Computed values

Within rev-vdW-DF2, an ordered monolayer of the carboxylic acid C5H10O2 (R-COOH → RCOO* + H*, R = butyl, H* on a surface anion) on bare wurtzite ZnO(101̄0) (4.47 molecules/nm², 3 per cell) (remark: not checked against measurements) is found to have a reaction energy per molecule (from the uncoated surface and the gas, negative if favourable) of -2.21 eV and a reaction energy per area (from the uncoated surface and the gas, negative if favourable) of -9.9 eV/nm². a wurtzite Al₀.₆₇Sc₀.₃₃N(0001) thin-film capacitor with its top and bottom Pt(111) electrodes shorted together (8 cation planes thick, ordered alloy with zigzag chains of the rarer cation, fcc Pt strained to fit the film, abrupt single-domain model, polarized from bottom to top, with one added N atom in the layer of cation plane 2 from the bottom, one per 55 Å², neutral cell) was studied in r2SCAN+rVV10 (remark: not checked against measurements), where its distance from the added N to the nearest Sc (after relaxation) equals 2.16 Å, its distance from the added N to the nearest N (after relaxation) equals 1.39 Å and its distance from the added N to the nearest Al (after relaxation) equals 1.86 Å. Within r2SCAN on r2SCAN+rVV10 geometries, an F atom (bonded to W; one of 6 alike) of intact adsorbed WF6 on a-Si₃N₄ with 4.3 F/nm² and 4.3 NH/nm² (coverage 0.86 × 10¹⁴ cm⁻²) (remark: one small patch, and a learned potential made the glass; the surface is metastable, as it has a lower form; at best metastable, as a reacted form is lower) is found to have a Bader charge of F (ground state) of -0.56 e and a range of the initial-state F 1s shifts over the like atoms (highest less lowest) of 0.22 eV. ruthenium (space group Fm3̄m) ([110] tensile deformation with full transverse and shear relaxation) was studied in RPBE, where its true tensile stress (at 1% tensile strain) equals 4.38 GPa and its true tensile stress (at 2.5% tensile strain) equals 10.2 GPa. The reaction O-AlMeCl* + O3 → O-AlCl(OOOMe)* (oxidant's insertion; following O-H* + AlMe2Cl → O-AlMeCl* + CH4; the grafted Al is bonded to one O and two OH of the surface) on hydroxylated α-Al₂O₃(0001) with 15.3 bridging OH/nm² (A = 1.37 nm² per surface cell) was studied in RPBE//r2SCAN+rVV10 (remark: not checked against measurements), where its reaction energy (from the separated reactants to the product) equals -2.55 eV and its reaction energy (from the separated reactants to the product, at the best site found) equals -2.79 eV. Within ωB97X-D3(BJ), the reactant complex of the gas-phase protolysis NbH3Cp2 + HCl → NbH2Cp2Cl + H2 (spin singlet) is found to have an entropy at 298 K and 1 bar relative to the separated reactants of -127.9 J/(mol K) and a total Hirshfeld charge on the first reactant's atoms of 0.07 e. An O atom (bonded to 1 In and 3 Zn; 3.57 Å from the defect) at interstitial H (charge -1; as a hydroxyl; nearest metals Zn at 2.5 Å, In at 2.6 Å, In at 2.8 Å, Zn at 2.8 Å and In at 3.5 Å) in amorphous In-Zn mixed oxide with a molar In-to-Zn ratio of 1:1 was studied in LAK on r2SCAN geometries (remark: such values missed their lab check; a learned potential made the glass; it may ionize in a larger cell; metals trap two of the electrons, and in HSE06 such forms are almost never as stable as charge +1; includes a lasting rearrangement of the glass), where its quadrupole coupling C_Q of ¹⁷O equals -2.80 MHz. Si on Hf's site next to a vacancy of O in monoclinic HfO2 (space group P21/c) (on the O site with 3 Hf neighbours at a mean 2.08 Å, net spin 0 μB at charge 0 and 1 μB at charge -1) was studied in DFT-HSE06 (remark: the host also self-traps holes; such energies were too low in their lab check), where its vertical emission energy if radiative (hole capture at charge -1) equals 3.37 eV. Within HSE06 on r2SCAN geometries, a Ga atom (bonded to 4 O; to 5 O without the defect; 3.87 Å from the defect) at an O vacancy (charge 0; the missing O was bonded to 2 In and 2 Ga; nearest metals In at 1.9 Å, Ga at 1.9 Å, Ga at 2.4 Å, In at 2.4 Å and In at 3.6 Å) in In-Ga-Zn oxide (amorphous, 2:3:1 metal atomic ratio) (remark: such values missed their lab check; a learned potential made the glass) is found to have a quadrupole coupling C_Q of ⁷¹Ga of 29.5 MHz. cleavage of SiH₂I₂* into SiH₂I* and I* on NiSi(111) with Ni/Si termination and 5.2 preadsorbed I per nm² (in-plane cell area 1.16 nm²) was studied in optB88-vdW//rev-vdW-DF2 (remark: not checked against measurements; it may split as it lands; the layer rearranges into a higher form than its reference, and a lower one may exist; an adsorbed state may be short-lived), where its reaction energy (each species adsorbed separately) equals 0.44 eV. substitutional N on an O site near the amorphous HfO₂/amorphous InGaZn₄O₇ interface (0.2 Å deep in the a-InGaZn₄O₇ layer measured from interface 2, bonded to 2 Hf and 1 Zn) was studied in DFT-HSE06 (remark: one site in one model), where its net spin moment (charge state +5) equals 0.00 μB, its length of the N atom's shortest bond, to O (charge state +5) equals 1.232 Å and its intrinsic atomic orbital (IAO) charge of the N atom (charge state +5) equals 0.32 e. Within DD-r2SCAN, the Na-C pair (Naᵢ–C_Si) in diamond cubic silicon (total magnetization (μB): 1 for q = 0, 0 for q = -1) (remark: one charge is never the lowest (negative U); the pair isn't bound at some charges; such barriers missed their lab check, and real ones can be far lower) is found to have a classical capture barrier from the configuration-coordinate curves (electron capture at charge 0) of 0.09 eV, a Marcus capture barrier (electron capture at charge 0) of 0.05 eV and a Marcus capture barrier (hole capture at charge -1) of 0.46 eV. Within RPBE at r2SCAN's lattice, the Si-N pair (Si_Ga–N_O) in β-gallium(III) oxide (space group C2/m) (charge 0, at a 4-fold site of O and a 4-fold site of Ga, Cs symmetry, local vibrational mode: the highest of 4, shared by the defect's N and Si) (remark: its lab check passed, but had no case like this) is found to have a harmonic wavenumber of 928 cm-1. InP (F-43m) with Ti on 3.12% of the In sites (6.1×10²⁰ cm⁻³) (periodic array of neutral dopants, at the undoped r2SCAN+rVV10 lattice, site symmetry -42m, no spin-orbit coupling) was studied in TASK on r2SCAN geometries (remark: not checked against measurements; another form is close in energy, and other methods may prefer it), where its mean energy of the majority-spin Ti d level in the conduction band (above the valence band edge) equals 2.25 eV, its bottom of the majority-spin Ti d level in the conduction band (above the valence band edge) equals 2.01 eV, its top of the majority-spin Ti d level in the conduction band (above the valence band edge) equals 2.54 eV, its filling of the majority-spin Ti d level in the conduction band equals 0.0 % and its share on Ti of the majority-spin Ti d level in the conduction band equals 62 %. An ordered monolayer of the carboxylic acid C5H10O2 (R-COOH → RCOO* + H*, R = butyl, H* on a surface anion) on clean AlN(101̄0) (2.59 molecules/nm², 2 per cell) was studied in rev-vdW-DF2 (remark: this kind of calculation missed its lab check; such tilts were far too large), where its mean tilt of the tails from the surface normal equals 82.5 degrees. Within RPBE//r2SCAN+rVV10, the removal of one surface atom as AgBr(g) on Br/Ag(111) with 13.9 Br atoms nm⁻² adsorbed on the originally clean surface (surface area of 0.86 nm² per cell) (remark: not checked against measurements; a rebuilt layer, which a real surface needn't reach; an upper bound) is found to have a removal energy (at the easiest site found, with any ligands taken from the surface) of 1.11 eV. Within HSE06 on r2SCAN geometries, a Zn atom (bonded to 4 O at 1.92 to 2.08 Å) (the higher in coupling of 2 such) in amorphous Ga-Zn mixed oxide with a molar Ga-to-Zn ratio of 1:5 (non-defective cell, melt-quench realization 6) (remark: such values missed their lab check; a learned potential made the glass) is found to have a quadrupole coupling C_Q of ⁶⁷Zn of 23.4 MHz. Within LDA on r2SCAN+rVV10 geometries, a zero-bias MIM junction of FE Hf₀.₅Zr₀.₅O₂(001) (Pca2_1) with Mo(110) on both sides (abrupt-interface single-domain slab with 8 cation planes, ordered cation arrangement, -1% equibiaxial strain, film lattice imposed in plane on bcc Mo, zero of polarization at cubic fluorite) (remark: the same calculation in r2SCAN+rVV10 missed its lab check; includes any change in the interface's bonding) is found to have a change in the electron barrier on polarization switching (pointing away from the electrode minus toward it) of -0.18 eV. a shorted capacitor of wurtzite GaN (0001) between RuO2-ended SrRuO3(001) electrodes (8 cation planes thick, cubic perovskite SrRuO3 strained to fit the film, single domain) was studied in PBEsol with a finer k-mesh on r2SCAN+rVV10 geometries (remark: the same calculation in r2SCAN+rVV10 missed its lab check; an electrode reconstructed; an interface reacted; a band edge may be pinned at the Fermi level; includes any change in the interface's bonding), where its change in the electron barrier on polarization switching (pointing away from the electrode minus toward it) equals 1.08 eV. Within DFT-r2SCAN, substitutional N on the O site in bixbyite indium(III) oxide (total magnetization (μB): 0 for q = +1, 1 for q = 0) (remark: one charge is never the lowest (negative U); one vibration describes it poorly; the host also self-traps holes; such barriers missed their lab check, and real ones can be far lower) is found to have a classical capture barrier from the configuration-coordinate curves (hole capture at charge 0) of 0.41 eV. Within DFT (LDA), Hf₀.₅Zr₀.₅O₂:(Sr,W) in the polar Pca2₁ phase, on 3.12% and 3.12% of cation sites respectively (no applied stress, one quasirandom Hf₁₅Zr₁₅SrWO₆₄ supercell, single-domain homogeneous reversal by way of the T phase (P4_2/nmc)) (remark: the same calculation in r2SCAN+rVV10 missed its lab check; probably an upper bound; real films switch at far lower fields) is found to have an intrinsic coercive field from the path's steepest slope (forward) of 11.7 MV/cm and an intrinsic coercive field from the path's steepest slope (backward) of 11.7 MV/cm. A C atom (bonded to 3 H and Si; one of 3 alike) of intact adsorbed SiMe3Cl on bare zinc-blende ZnS(110) (coverage 0.82 × 10¹⁴ cm⁻²) was studied in HSE06 ΔSCF on r2SCAN+rVV10 geometries (remark: not checked against measurements), where its core-level C 1s binding-energy shift (relative to C bonded to 3 H and Si in gaseous SiMe3Cl) equals -0.04 eV. The reaction Sc(OCH3)2* + F* + Si(CH3)3(OCH3)(g) → Sc(OCH3)3* + SiF(CH3)3(g) at a top Sc atom (originally bonded to 6 F) on sixfold-coordinated site on ScF₃(100) (surface area of 1.62 nm² per cell) was studied in HSE06-D3(BJ)//r2SCAN+rVV10 (remark: not checked against measurements), where its reaction energy of the ligand's uptake equals 0.01 eV. Within RPBE//r2SCAN+rVV10, the reaction Y* + 3 F* + 3 Sn(acac)2(g) → Y(acac)3(g) + 3 SnF(acac)(g) at the added Y atom (originally bonded to 6 F) on (010) surface of YF₃ with one extra YF₃ unit (surface area of 1.66 nm² per cell) (remark: r2SCAN+rVV10 missed its lab check on which materials etch) is found to have an overall reaction energy per atom removed of -0.41 eV.